{"compound": "WMoS4 (tungsten molybdenum sulfide)", "space_group": "Pmma", "system": "carriers: holes", "method": "a thermal average over PBEsol's bands (fitted to HSE06's)", "conductivity effective mass of holes from the HSE06 band structure [m0]": 0.699}
{"compound": "ZnBe3Se4 (zinc beryllium selenide)", "space_group": "P-43m", "system": "carriers: holes", "method": "a thermal average over PBEsol's bands (fitted to HSE06's, with spin-orbit coupling)", "conductivity effective mass of holes from the HSE06 band structure [m0]": 0.654}
{"compound": "AgAlTe2 (silver aluminum telluride)", "space_group": "P-4m2", "system": "carriers: holes", "method": "a thermal average over PBEsol's bands (fitted to HSE06's, with spin-orbit coupling)", "conductivity effective mass of holes from the HSE06 band structure [m0]": 0.432}
{"compound": "InTe (indium telluride)", "space_group": "Pnnm", "system": "carriers: holes", "method": "a thermal average over PBEsol's bands (fitted to HSE06's, with spin-orbit coupling)", "conductivity effective mass of holes from the HSE06 band structure [m0]": 0.463}
{"compound": "C1 Si1", "space_group": "Pnnm", "system": "carriers: holes", "method": "a thermal average over PBEsol's bands (fitted to HSE06's)", "conductivity effective mass of holes from the HSE06 band structure [m0]": 1.149}
{"compound": "Al1 C3 Li1 Si2", "space_group": "Cmc21", "system": "carriers: holes", "method": "a thermal average over PBEsol's bands (fitted to HSE06's)", "conductivity effective mass of holes from the HSE06 band structure [m0]": 0.551}
{"compound": "Bi2O2Se", "space_group": "I4/mmm", "method": "a thermal average over PBEsol's bands (fitted to HSE06's, with spin-orbit coupling)", "remark": "not converged", "conductivity effective mass of holes from the HSE06 band structure [m0]": 0.636}
{"compound": "NaCl-type SrTe", "system": "carriers: holes", "method": "a thermal average over PBEsol's bands (fitted to HSE06's, with spin-orbit coupling)", "conductivity effective mass of holes from the HSE06 band structure [m0]": 0.541}
{"compound": "Pt1 S1 Si1", "space_group": "P213", "system": "carriers: both", "method": "a thermal average over PBEsol's bands (fitted to HSE06's, with spin-orbit coupling)", "conductivity effective mass of holes from the HSE06 band structure [m0]": 0.369}
{"compound": "Bi2TeSe2", "space_group": "P-3m1", "system": "carriers: holes", "method": "a thermal average over PBEsol's bands (fitted to HSE06's, with spin-orbit coupling)", "conductivity effective mass of holes from the HSE06 band structure [m0]": 0.902}
{"compound": "Ge1 O3 Sn1", "space_group": "R-3", "system": "carriers: holes", "method": "a thermal average over PBEsol's bands (fitted to HSE06's)", "conductivity effective mass of holes from the HSE06 band structure [m0]": 0.568}
{"compound": "O1 Sr1 Te1 Zn1", "space_group": "P3m1", "system": "carriers: holes", "method": "a thermal average over PBEsol's bands (fitted to HSE06's, with spin-orbit coupling)", "conductivity effective mass of holes from the HSE06 band structure [m0]": 0.326}
{"compound": "BN", "space_group": "P63/mmc", "system": "carriers: holes", "method": "a thermal average over PBEsol's bands (fitted to HSE06's)", "conductivity effective mass of holes from the HSE06 band structure [m0]": 1.617}
{"compound": "c-Zr3N4", "space_group": "I-43d", "system": "carriers: holes", "method": "a thermal average over PBEsol's bands (fitted to HSE06's, with spin-orbit coupling)", "conductivity effective mass of holes from the HSE06 band structure [m0]": 0.814}
{"compound": "Al2SnTe (aluminum tin telluride)", "space_group": "I-42d", "system": "carriers: holes", "method": "a thermal average over PBEsol's bands (fitted to HSE06's, with spin-orbit coupling)", "conductivity effective mass of holes from the HSE06 band structure [m0]": 0.520}
{"compound": "Au2GaAlO4 (gold gallium aluminum oxide)", "space_group": "P-3m1", "system": "carriers: holes", "method": "a thermal average over PBEsol's bands (fitted to HSE06's, with spin-orbit coupling)", "conductivity effective mass of holes from the HSE06 band structure [m0]": 0.652}
{"compound": "Rb3KAu3Br (rubidium potassium gold bromide)", "space_group": "R-3m", "system": "carriers: holes", "method": "a thermal average over PBEsol's bands (fitted to HSE06's)", "conductivity effective mass of holes from the HSE06 band structure [m0]": 0.241}
{"compound": "S2 Te1 Y2", "space_group": "Immm", "system": "carriers: holes", "method": "a thermal average over PBEsol's bands (fitted to HSE06's, with spin-orbit coupling)", "remark": "not converged", "conductivity effective mass of holes from the HSE06 band structure [m0]": 0.535}
{"compound": "CdBeSe2 (cadmium beryllium selenide)", "space_group": "I-42d", "system": "carriers: holes", "method": "a thermal average over PBEsol's bands (fitted to HSE06's, with spin-orbit coupling)", "conductivity effective mass of holes from the HSE06 band structure [m0]": 0.726}
{"compound": "CdBeTe2 (cadmium beryllium telluride)", "space_group": "P-4m2", "system": "carriers: holes", "method": "a thermal average over PBEsol's bands (fitted to HSE06's, with spin-orbit coupling)", "conductivity effective mass of holes from the HSE06 band structure [m0]": 0.323}